Computed values

MnPt5Sn (P4/mmm), neutral Mn vacancy
functional: r²SCAN with the RPA's correction
V_Mn formation energy (RPA-corrected): 3.40 eV

CdGeSbAs (Cc, #9)
functional: r²SCAN+rVV10
magnetization M: 0.00 μB/atom

In2CdGeAs4 (I-4, #82)
functional: DFT (r2SCAN)
formation enthalpy: -0.25 eV per atom

BiLa3O6 (I2_13, #199)
functional: hybrid DFT (HSE06)
calculated direct gap Eg^dir: 3.88 eV
calculated SOC-corrected band gap: 3.57 eV

V8BaO16 (P-1, #2)
functional: hybrid DFT (HSE06)
highest magnetic moment on any atom: 1.48 μ_B
μ0M: 0.40 T
energy of the lowest non-ferromagnetic order relative to the ferromagnetic state: 1 meV per magnetic atom

AlZn2Ta (P4/mmm, #123)
functional: DFT (r2SCAN)
shear modulus μ: 95 GPa
E-modulus: 233 GPa

FeAg24Sb7O32 (P1, #1)
functional: DFT (r2SCAN)
remark: the magnetic order is undecided
magnetization M: 0.05 μB/atom

AlIn15Sb16 (Cm, #8)
functional: hybrid DFT (HSE06)
calculated VBM–CBM gap: 0.49 eV